Simulation summary

With ωB97M-V//PBE0-D3(BJ), we obtain for the gas-phase reaction Hf(nPr)(NMe2)3 → HfH(NMe2)3 + propene (remark: not checked against measurements) an activation enthalpy at 298 K (one step) of 137.1 kJ/mol, a Gibbs energy of activation at 298 K and 1 bar (one step) of 139 kJ/mol, a Gibbs energy of activation at 500 K and 1 bar (one step) of 140 kJ/mol and a Gibbs energy of activation at 700 K and 1 bar (one step) of 141 kJ/mol.
With PBE0-D3(BJ)//ωB97X-D3(BJ), we obtain for the gas-phase abstraction Al(CH3CH(CH3)O)(CH3)2 + CH3 → Al(CH3CH(CH3)O)(CH2)(CH3) + CH4 (remark: the same calculation in ωB97M-V missed its lab check on activation energies) an activation enthalpy at 298 K (from separated reactants, doublet path) of 31.5 kJ/mol.
With ωB97M-V//ωB97X-D3(BJ), we obtain for the gas-phase reaction Al(CH3)3 + HOSiH2OSiH2OH → Al(OSiH2OSiH2OH)(CH3)2 + CH4 (path: proton relay through the neighboring OH; second reactant: a molecular model of a pair of neighbouring silanols; surface modeled: silica) (remark: not checked against measurements; the direct proton transfer may be lower) an activation enthalpy at 298 K (from separated reactants, singlet path) of -31.3 kJ/mol.
Calculations on the gas-phase reaction Si(NHtBu)(OMe)3 → Si(NH2)(OMe)3 + Me2C=CH2 with ωB97M(2)//PBE0-D3(BJ) (remark: not checked against measurements) yield an activation enthalpy at 298 K (one step) of 301.3 kJ/mol.
With PW6B95-D3(BJ)//ωB97X-D3(BJ), we obtain for the gas-phase reaction Ru(tmm)(CO)2 + C6H5OH → RuH(OC6H5)(tmm)(CO)2 (second reactant: a molecular model of a phenolic hydroxyl; surface modeled: an oxidised carbon mask, or a resist; tmm: trimethylenemethane) (remark: not checked against measurements; the saddle lies below the product; a lower saddle may exist) an activation enthalpy at 298 K (from separated reactants, singlet path) of 89.3 kJ/mol.
Calculations on the ligand redistribution Nb(CH$_3$O)$_5$(g) + Si$_2$H$_6$(g) → NbH(CH$_3$O)$_4$(g) + CH$_3$OSiH$_2$SiH$_3$(g) with PBE0-D3(BJ)//ωB97X-D3(BJ) (remark: not checked against measurements; the saddle lies below the separated products) yield an activation enthalpy at 298 K (from separated reactants, singlet path) of 20.8 kJ/mol.
With PBE0-D3(BJ)//ωB97X-D3(BJ), we obtain for the gas-phase reaction WF6 + SiCl(OSiH3)3 → WClF5 + SiF(OSiH3)3 (second reactant: a molecular model of a chloride; surface modeled: silica) (remark: not checked against measurements) an activation enthalpy at 298 K (from separated reactants, singlet path) of 121.4 kJ/mol.
With PBE0-D3(BJ), we obtain for the gas-phase reaction W(NtBu)2(NMe2)2 + SiH4 → W(NtBu)2H(NMe2) + SiH3(NMe2) (remark: not checked against measurements; a lower saddle may have been missed) an activation enthalpy at 298 K (one step, from separated reactants) of 41.9 kJ/mol and an activation entropy at 298 K and 1 bar (one step, from separated reactants) of -181 J/(mol K).
Calculations on the gas-phase reaction WCl5 + Si(OH)(OSiH3)3 → W(OSi(OSiH3)3)Cl4 + HCl (second reactant: a molecular model of a lone silanol; surface modeled: silica) with r2SCAN-D4//ωB97X-D3(BJ) (remark: not checked against measurements; strong spin-orbit coupling is left out) yield an activation enthalpy at 298 K (from separated reactants, doublet path) of -21.2 kJ/mol.
Calculations on the silyl-transfer reaction InCl$_3$ + SiH$_4$ → In(SiH$_3$)Cl$_2$ + HCl in the gas phase with PBE0-D3(BJ)//ωB97X-D3(BJ) (remark: not checked against measurements) yield an activation enthalpy at 298 K (from separated reactants, singlet path) of 114.2 kJ/mol.
With PW6B95-D3(BJ)//ωB97X-D3(BJ), we obtain for the ligand redistribution Ga(CH$_3$)$_3$(g) + BCl$_3$(g) → Ga(CH$_3$)$_2$Cl(g) + BCl$_2$CH$_3$(g) (remark: not checked against measurements) an activation enthalpy at 298 K (from separated reactants, singlet path) of 19.8 kJ/mol.
Calculations on the oxidative addition reaction Ru(CH$_2$CHCHCH$_2$)(CO)$_2$ + SiH$_2$Cl$_2$ → Ru(CH$_2$CHCHCH$_2$)(SiH$_2$Cl)Cl(CO)$_2$ in the gas phase with PW6B95-D3(BJ)//ωB97X-D3(BJ) (remark: the same calculation in ωB97M-V missed its lab check on activation energies) yield an activation enthalpy at 298 K (from separated reactants, singlet path) of -15.1 kJ/mol.